Calculations on (C6H8N2)(C6I2F4) (space group P-1, no. 2) with r²SCAN+rVV10 yield an E above hull of 361 meV atom⁻¹, a cohesive energy Ec of 4.80 eV/atom, a theoretical density of 2.49 g/cm3 and a formation energy per atom including spin-orbit coupling of -0.254 eV/atom. Calculations on NaTl2V3F12 (space group R-3m, no. 166) with r²SCAN+U yield a VB effective density of states at room temperature of 2.5e+20 cm^-3, a VB1–VB2 splitting in the spin channel of the VBM of 0.23 eV and a splitting between the highest spin-up and highest spin-down valence states of 2.69 eV. Calculations on NaPuWO4(SeO4) (space group I-4) with r²SCAN yield a VB effective density of states at room temperature of 1.2e+21 cm^-3 and a VB1–VB2 splitting in the spin channel of the VBM of 0.17 eV. Calculations on SrAgZn11 (space group C2/m) with r²SCAN yield an unscreened intraband plasma energy of 6.03 eV, a minimum unscreened plasma energy over polarizations of 5.10 eV, a position of the lowest plasmon resonance of 11.34 eV, a −ε1/ε2 at 633 nm of 0.67, a solar energy absorption of an opaque layer of 23 % and a T_vis of a 10 nm film of 15 %. With r²SCAN+U, we obtain for SrCuNi2F8 (space group Cmmm) a magnitude of the Cu quadrupole coupling constant of 143 MHz, a position of the highest-frequency peak in the copper NQR spectrum of 71.4 MHz, a nickel electric field gradient (Vzz) of -1.07 ×10²¹ V/m², a Ni-site field-gradient asymmetry parameter of 0.17, a magnitude of the Ni quadrupole coupling constant of 4.17 MHz and a position of the highest-frequency peak in the nickel NQR spectrum of 2.10 MHz. With r²SCAN, we obtain for Ca8MgN4 (space group I4/m, no. 87) a magnitude of the N quadrupole coupling constant of 0.591 MHz and a position of the highest-frequency peak in the nitrogen NQR spectrum of 0.517 MHz. Calculations on CsH5P2O6 (space group C2/c, no. 15) with r²SCAN yield a pressure coefficient of the band gap dE_g/dP of 256 meV/GPa, a calculated volume deformation potential of the band gap aV of -2.39 eV, a calculated volume deformation potential of the minimum direct band gap of -2.33 eV and an inverse volume compressibility of 9.3 GPa. With r²SCAN, we obtain for La4ZnIn2 (space group R-3m, no. 166) a density of states at the Fermi level of 0.73 per eV per atom. With r²SCAN+rVV10, we obtain for Cs2RbH3 (space group P-3m1) a cell volume per atom of 29.4 Å3/atom. With r²SCAN, we obtain for CaNiGa3 (space group I4mm, no. 107) a spectral position of the reflectivity minimum of 460 nm and a dip reflectivity R_dip of 43 %. With r²SCAN, we obtain for NaCe3GeS7 (space group P63, no. 173) a VB1–VB2 splitting in the spin channel of the VBM of 0.00 eV and a splitting between the highest spin-up and highest spin-down valence states of 1.18 eV. Calculations on SrNi2TeO6 (space group R3, no. 146) with r²SCAN+U yield a bulk modulus B of 138 GPa.